[r2SCAN with HSE06 band edges] YAl3N4 (Cm), Mo on Al's site, an ordered alloy, on the 2a site with 4 N neighbours at a mean 1.95 Å (remark: less sure for a partly filled d or f shell; the host's gap may be too narrow): (2+/+) CTL above the VBM = 2.14 eV, (2+/+) CTL below the CBM = 1.57 eV, (+/0) CTL above the VBM = 3.02 eV, (+/0) CTL below the CBM = 0.69 eV, (0/-) CTL above the VBM = 3.49 eV, (0/-) CTL below the CBM = 0.22 eV